Computed values

Q: What does r²SCAN give for Hf₃Zr₂Ti₂N₈ (space group C2/m, No. 12)?
A: The mass density is 8.74 g/cc, the ΔE vs. competing phases is 46 meV/atom, the E_coh per atom is 7.08 eV/atom and the density of states at the Fermi level is 0.27 per eV per atom.